Simulation summary

When tetragonal NbPd₉Au₂ (P4/mmm, #123) is calculated with r²SCAN, the interband ε2 (0.5 eV) is 91, the interband ε2 (0.75 eV) is 76, the interband ε2 (1 eV) is 59, the interband ε2 (1.25 eV) is 40, the interband ε2 (1.5 eV) is 40 and the interband ε2 (2 eV) is 23.

We ran r²SCAN shifted to the HSE06 gap + spin-orbit coupling on monoclinic Na₄PbSi₂Te₆ (C2, #5) and found that its refractive index at long wavelengths is 2.76, its electronic permittivity is 7.61, its refractive index at 589 nm is 3.34, its birefringence at long wavelengths is 0.238, its birefringence at 589 nm is 0.403 and its onset of direct absorption at 1 per μm is 2.16 eV.

When tetragonal Ca₂Ni₃PdP₄ (P4̄m2, #115) is calculated with r²SCAN, the elastic constant (C11) is 182 GPa, the elastic constant (C12) is 88.5 GPa, the elastic constant (C13) is 95.0 GPa, the elastic constant (C33) is 213 GPa, the elastic constant (C44) is 64.0 GPa and the elastic constant (C66) is 40.5 GPa.

When cubic La₆Mg₂CO (Fm3̄m, #225) is calculated with r²SCAN, the mean Bader basin volume (La) is 29.9 Å³, the mean Bader basin volume (Mg) is 36.3 Å³, the mean Bader basin volume (C) is 18.1 Å³ and the mean Bader basin volume (O) is 14.0 Å³.